Simulation summary

According to DFT (r2SCAN), a neutral Ir-on-Pa antisite in PaIr3 (space group P4/mmm) (under +2.4% of biaxial strain in the (001) plane, 32-atom cell) has a density of states within about 0.4 eV of the Fermi level of 0.705 states/eV per atom.